{"formula": "2H-ScCuO2", "sg": "P63/mmc", "case": "Mo substituting for Sc, 1 in 8", "xc": "r2SCAN meta-GGA", "remark": "doubtful", "highest spin moment of any atom [μ_B]": 1.928}
{"formula": "HfZr2", "sg": "P6/mmm", "case": "(10-10) surface, 8.6 Å film", "xc": "r2SCAN meta-GGA", "mean nearest-neighbour distance [Å]": 2.923, "film thickness (nucleus to nucleus) [Å]": 7.118, "separation of the closest pair of atoms [Å]": 2.820}